InSiS₃ [No. 162]
functional: r²SCAN+rVV10
κ_L along a at 300 K (BTE, r2SCAN): 6.84 W/m·K
κ_ph(300 K) parallel to b from the Peierls–Boltzmann equation at the r²SCAN level: 6.84 W/m·K
κ_ph ∥ c (300 K, BTE, r2SCAN): 2.12 W/m·K
κ-weighted median phonon MFP (r2SCAN, BTE, 300 K): 89.1 nm
direction-averaged phonon thermal conductivity of the isotopically pure crystal at 300 K from the Boltzmann transport equation with r2SCAN: 5.29 W/m·K
τ_4ph⁻¹/τ_tot⁻¹ for heat-carrying modes (r2SCAN-BTE, T = 300 K): 6.4 %

PbSc2Te4 [C2/m]
functional: r²SCAN+rVV10
κ_L along a at 300 K (BTE, r2SCAN): 1.01 W/m·K
κ_ph(300 K) parallel to b from the Peierls–Boltzmann equation at the r²SCAN level: 1.68 W/m·K
κ_ph ∥ c (300 K, BTE, r2SCAN): 1.16 W/m·K
κ-weighted median phonon MFP (r2SCAN, BTE, 300 K): 22.5 nm
direction-averaged phonon thermal conductivity of the isotopically pure crystal at 300 K from the Boltzmann transport equation with r2SCAN: 1.30 W/m·K
τ_4ph⁻¹/τ_tot⁻¹ for heat-carrying modes (r2SCAN-BTE, T = 300 K): 8.2 %